Compound  Space group  Case  Theory  Result
Mg2CdCo4O7  R3m  -  SOGGA  magnetic moment per atom 0.85 μB per atom
UCoP2  P4/nmm  +2% uniaxial strain along [001]  DFT-LDA  D(E) averaged from about 0.2 eV below to about 0.2 eV above E_F 1.730 states/eV per atom; spin polarization near E_F 40.89 %; largest on-site spin moment 0.828 Bohr magnetons